Computed values

formula; space group; case; functional; remark; result
Sc₃Pd₇; C2/m; (100)-oriented surface, film thickness 7.0 Å; WC; doubtful: it includes the strain energy of another functional's geometry; γ_surf 1.69 J/m²
Nb₃Cu; P4/nmm; neutral Cu monovacancy, 32-atom supercell; HSE; -; mean density of states in a window of roughly ±0.4 eV centred on EF 0.726 states/eV per atom
Y₃ScIn₄; P4/mmm; (110)-oriented surface, film thickness 5.1 Å; HSE; doubtful: it includes the strain energy of another functional's geometry; γ_surf 0.96 J/m²
FeBiO₄; Cmmm; -; HSE; -; volume per atom 11.9 A^3/atom